Calculated properties

C7H11NO5 (P-1), -2% uniaxial strain along [010] by HSE06+D3(BJ) (remark: doubtful: the cell may not be fully relaxed) → strain energy 0.097 meV/atom
Mo3S4 (R-3), +4.5% shear strain between [11-20] and [0001] by r²SCAN → strain energy 4.457 meV/atom, τ_shear 1.697 GPa
Cu₃Ni₄Zn (I4/mmm, no. 139), -1.6% (100) biaxial strain by r²SCAN → strain energy 7.023 meV/atom, average in-plane stress (tensile positive) -6.513 GPa
HfS₈Sn₂Zr (P2/m, no. 10), +4.5% [100]/[010] shear strain by SCAN+rVV10 → strain energy 6.507 meV/atom, τ_shear 1.955 GPa